DFT results

TASK predicts that KNa2TlBrCl3 [Pm, No. 6] has a mean electron effective mass of 0.87 m_e. SCAN+rVV10 predicts that RbY2TlSe4 [P-6m2, No. 187] has a mean electron effective mass of 0.70 m_e. TASK gives BiSbO3 [Pna2_1, No. 33] a mean electron effective mass of 0.55 m_e. PBEsol predicts that Pb2Zn3CdO6 [C2, No. 5] has a mean electron effective mass of 0.96 m_e. PBEsol gives BiYF6 [Fm-3m, No. 225] a mean electron effective mass of 0.93 m_e. rVV10 predicts that AsAt3 [R-3] (remark: doubtful) has a mean electron effective mass of 0.24 m_e. mBEEF gives OsIn3 [P42/mnm] (remark: doubtful) a mean electron effective mass of 0.63 m_e. LMBJ predicts that Li2MgZnN2 [R3m] has a mean electron effective mass of 0.29 m_e.